Computed values

crystal & space group & case & measured & theory & remark & result \\
\hline
Ba3GeO4 & Pm-3m & - & - & MACE-MPA-0 (machine-learned potential) & - & formation energy -2.03 eV/atom \\
cubic cesium hexafluoroaluminate & - & +2% uniaxial strain parallel to [111] & - & r²SCAN & without LO-TO splitting & highest zone-center phonon frequency 564 cm-1 \\
Al$_{2}$NiRh & No. 123 & under an applied pressure of 3 GPa & - & MACE-MPA-0 (machine-learned potential) & - & volume 12.6 Å³/atom \\
LiCuCl2 & P4/mmm & - & - & GGA-PBE & - & density 3.444 g/cm³; mean distance to the nearest neighbour 2.570 Å; lattice constant a 3.642 Å; lattice constant c 5.140 Å; mean distance from the Cl site to its 6 nearest neighbours 2.573 Å \\
Sc$_{2}$LaS$_{4}$I & No. 123 & - & - & r²SCAN & - & hole mass (harmonic mean over directions) 0.623 m_e; shear modulus (Hill average) 15.98 GPa; Young's modulus (Hill average) 43.62 GPa; elastic constant C11 89.30 GPa; elastic constant C12 56.40 GPa \\
BiScO3 & P4mm & at 12 GPa & - & GGA-PBEsol & without LO-TO splitting & highest zone-center phonon frequency 709 cm-1 \\
germanium difluoride & No. 19 & - & formation enthalpy -157.3 kcal/mol, or -2.274 eV/atom (single crystal, 298 K, fluorine bomb calorimetry) & r2SCAN+rVV10 & - & formation energy -2.22 eV/atom \\
ordered PbHf$_{0.5}$Ti$_{0.5}$O$_{3}$ & No. 25 & - & - & GGA-PBE & without LO-TO splitting & highest zone-center phonon frequency 702 cm-1 \\